DFT results

(101)-oriented α-cristobalite SiO2 with surface concentrations of 2.4 × 10¹⁴ OSi(CH3)3/cm² and 2.4 × 10¹⁴ OH/cm², surface O atom (bonded to H and Si, and to Hf of the adsorbate; 3.3 Å below the adsorbate-free surface's top heavy atom) beside intact adsorbed HfBr4, at a coverage of 0.61/nm²
functional: r2SCAN on r2SCAN+rVV10 geometries
remark: one of several forms of this termination
ground-state QTAIM charge of O: -1.48 e
Bader charge on O in the core-hole state, including the charge of the hole: -0.93 e